Crystal, Symmetry, System, Method, Remark, ¹¹B Fermi contact term A_iso [MHz], ¹¹B anisotropic hyperfine constant b (A∥ = a + 2b) [MHz]
h-BN, P63/mmc, "B on N's site next to B on N's site, at the measured lattice, charge -1, spin 1/2, about Cs symmetry, nucleus: B with 4 B at 1.56 to 1.82 Å, part of the defect and with the most spin, mean of 2 alike", HSE06, in a test radical the isotropic part was over 25% off the all-electron value, -5.52, 12.8